DFT results

r2SCAN meta-GGA run on cubic K2SnCl6 (Fm-3m) finished: mean electron mass = 0.49 electron masses
DFT (PBE) run on rhombohedral yttrium scandium aluminum nitride YSc2Al2N5 (R3m) finished: mean electron mass = 0.32 electron masses
DFT (PBEsol) run on monoclinic sodium zinc oxide Na2Zn2O3 (P21/c), (100) biaxial strain, ε = -1.2% finished: mean electron mass = 0.23 electron masses
DFT (PBEsol) run on Ba2YNbO6 (Fm-3m), +1.5% biaxial strain in the (001) plane (remark: doubtful) finished: mean electron mass = 0.69 electron masses
DFT (PBE) run on SiO2 (P6222), -2% biaxial strain in the (11-20) plane finished: mean electron mass = 0.52 electron masses [expt.: SiO2 (amorphous): electron mass = 0.5 m_e (film, tunnelling effective mass, thermally grown thin oxide, Fowler-Nordheim tunnelling)]
GLLB-SC run on monoclinic Ga2PAs (Pm), (010) biaxial strain, ε = +2.4% (remark: doubtful) finished: mean electron mass = 0.18 electron masses
r2SCAN meta-GGA run on monoclinic Mg2SnGeO4 (Cm) finished: mean electron mass = 0.49 electron masses
DFT-LDA run on trigonal CuBiSbCl (P3m1) finished: mean electron mass = 0.29 electron masses
r2SCAN meta-GGA run on monoclinic yttrium scandium indium nitride YScInN3 (Cm) finished: mean electron mass = 0.39 electron masses
PBE+D3(BJ) run on hexagonal tungsten molybdenum selenide WMoSe4 (P-6m2) finished: mean electron mass = 0.49 electron masses
r2SCAN meta-GGA run on triclinic lithium tungsten oxide Li2W2O7 (P-1), (001) biaxial strain, ε = +2% finished: mean electron mass = 3.59 electron masses
r2SCAN meta-GGA run on bixbyite Al2O3 finished: mean electron mass = 0.38 electron masses